Simulation summary

compound & space group & method & remark & formation energy [eV/atom] \\
\hline
La$_{3}$ScO$_{6}$ & No. 38 & MACE-MPA-0 (machine-learned potential) & - & -3.60 \\
Pt5Ge2Si3 & P4/mmm & r²SCAN & - & -0.13 \\
Bi$_{4}$SbO$_{4}$I & No. 12 & MACE-MPA-0 (machine-learned potential) & - & -0.96 \\
AuSn$_{2}$Bi$_{2}$ & No. 21 & PBEsol+D3(BJ) & doubtful: it includes the strain energy of another functional's geometry & -0.04 \\